Simulation summary

| Compound | Case | Functional | Remark | Result |
|---|---|---|---|---|
| Al(CH3)3 adsorbate on the RhAl(110) slab with mixed Al–Rh termination and a pre-existing adlayer of 3.0 CH2CHCH2 units per nm² | periodic surface cell of 1.01 square nanometres | optB88-vdW//rev-vdW-DF2 | the same calculation in rev-vdW-DF2 missed its lab check on clean surfaces | adsorption energy E_ads (negative = bound) -1.16 eV; adsorption energy relative to that on the clean surface (positive = destabilized) 0.27 eV |
| amorphous Ga-Zn mixed oxide with a molar Ga-to-Zn ratio of 2:1 | Ga atom (bonded to 4 O; 2.36 Å from the defect) at interstitial H (charge -1; as a hydroxyl; nearest metals Zn at 2.3 Å, Ga at 2.4 Å, Ga at 2.5 Å, Ga at 2.7 Å and Ga at 2.8 Å) | LAK on r2SCAN geometries | such values missed their lab check; a learned potential made the glass; metals trap two of the electrons; includes a lasting rearrangement of the glass | C_Q(⁷¹Ga) -29.0 MHz |
| clean Cu(111) surface | O atom (bonded to C; one of 2 alike) of intact adsorbed RuCpEt(CO)2, areal coverage of 1.14 per square nanometer | RPBE ΔSCF on r2SCAN+rVV10 geometries | its lab check passed, but had no case like this | binding energy of the O 1s photoemission line (zero at the Fermi level, calibrated using one measured line) 531.65 eV |
| alpha-quartz GeO2 | interstitial H complexed with F replacing O, charge +1, spin 1/2, about C1 symmetry, nucleus: O with 2 Ge at 1.77 to 1.78 Å, 2.42 Å from the atom with the most spin | r2SCAN on HSE06 geometries | this charge is never the stable one; the sign means little, as η is near 1 | CQ(¹⁷O) 6.38 MHz |